Simulation summary

* MnO₄Pd, substitutional Cl impurity at the O site (next to 2 Mn and 1 Pd) in a sheet, 1/24 substitution: r²SCAN (remark: not the ground state) net magnetic moment of the simulation cell (spin only) 17 Bohr magnetons, maximum site-projected spin moment 2.698 Bohr magnetons
* CaI₄Sr [P2/m, monoclinic], substitutional Br impurity at the I site (next to 1 Ca and 2 Sr), 1/16 substitution: HSE06+D3(BJ) calculated widest band gap in the vicinity of the Fermi level 4.361 eV, calculated HOMO-LUMO energy gap ΔEHL 4.361 eV
* Ni2SiO4 [Fd-3m], S substituting for O, 1 in 16: PBEsol+DMFT maximum dynamically screened moment of a d shell in the paramagnetic state 1.896 Bohr magnetons, largest instantaneous d-shell magnetic moment 1.923 Bohr magnetons
* AuIrMg₄RhRu [P2/m, monoclinic]: HSE D(E) averaged from about 0.4 eV below to about 0.4 eV above EF 0.360 states/eV per atom
* CdMgTe₃Zn(1 0 0) [Imm2, orthorhombic], film thickness 8.9 Å: DFT-LDA calculated minimum direct band gap 1.609 eV
* La2Ru2GeSi [P4mm], Pb substituting for Si, 1 in 4: HSE D(E) averaged from about 0.4 eV below to about 0.4 eV above EF 0.573 states/eV per atom
* BaLi₂Sb₂Sr(112̄0) [P3̄m1, trigonal], film thickness 4.8 Å: DFT-LDA conduction band minimum below the vacuum level 2.64 eV
* HgIr₂La₂Rh [C2/m, monoclinic]: GGA-PBEsol atomic volume 19.6 Å³ per atom
* AgSSrTe₂Y [Cmcm, orthorhombic], neutral vacant Y site, supercell of 36 atoms: GGA-PBEsol (remark: doubtful: the cell, or its vacuum, may be too small for this result) net magnetic moment of the simulation cell (spin only) 0.438 Bohr magnetons, maximum site-projected spin moment 0.032 Bohr magnetons
* CuFe₂Hf₃ [P4/mmm, tetragonal]: SevenNet-0 (machine-learned potential) E_form -0.30 eV per atom
* CuIr₄(1 0 1) [I4/m, tetragonal], film thickness 12.8 Å: DFT-LDA D(E) averaged from about 0.2 eV below to about 0.2 eV above EF 0.958 states/eV per atom
* CoPtNi3Al3 [P4mm], neutral Co vacancy, 32-atom cell: r²SCAN average outward displacement of the defect's nearest neighbors -0.051 angstrom, greatest distance moved by any host atom 0.074 angstrom
* Nb₂Ta₅Ti [I4/mmm, tetragonal], neutral Ta-on-Nb antisite, supercell of 32 atoms: vdW-DF2 D(E) averaged from about 0.4 eV below to about 0.4 eV above EF 1.443 states/eV per atom
* BiCa₂Na₃O₆(0 0 1) [Fddd, orthorhombic], film thickness 14.9 Å: r²SCAN γ_surf 1.06 J/m^2
* RhSnY₂(1 0 0) [P2₁/m, monoclinic], film thickness 11.6 Å: TASK D(E) averaged from about 0.2 eV below to about 0.2 eV above EF 0.562 states/eV per atom
* MoNb₂TaW₂ [Amm2, orthorhombic]: GGA-PBEsol E_form -0.09 eV per atom
* SnZnS2 [P63mc], O substituting for S (4-fold site), 6.25% O: r2SCAN+rVV10 calculated widest band gap in the vicinity of the Fermi level 0.760 eV, calculated HOMO-LUMO energy gap ΔEHL 0.760 eV
* Rh5Ge2Si [Pbam], (100) surface, 8.1 Å film: r²SCAN γ_surf 1.73 J/m^2
* InPd₂Ti(101̄0) [P6₃/mmc, hexagonal], film thickness 11.4 Å: DFT-LDA work function Φ 4.66 eV
* ZrTiPd [P4/mmm]: r²SCAN D(E) averaged from about 0.2 eV below to about 0.2 eV above EF 0.699 states/eV per atom
* C₂MoSi [R3m, rhombohedral]: r²SCAN D(E) averaged from about 0.4 eV below to about 0.4 eV above EF 0.386 states/eV per atom
* Hf₂S₁₀SnTi₂ [C2/m, monoclinic], two-dimensional structure, 2 monolayers: r2SCAN+D3(BJ) ionization potential 6.62 eV
* Ag₇Al₃ [P1̄, triclinic], substitutional Pb impurity at the Al site (next to 12 Ag), 1/9 substitution: r2SCAN+SOC D(E) averaged from about 0.4 eV below to about 0.4 eV above EF 0.259 states/eV per atom
* GaNaTe₂ [I4̄2d, tetragonal], substitutional I impurity at the Te site, 1/16 substitution: r²SCAN lattice parameter along the a axis 7.095 angstrom, unit-cell edge length c 10.96 angstrom, average distance from the dopant site to its 2 nearest neighbors 2.863 angstrom, lattice volume change on a per-atom basis 2.145 %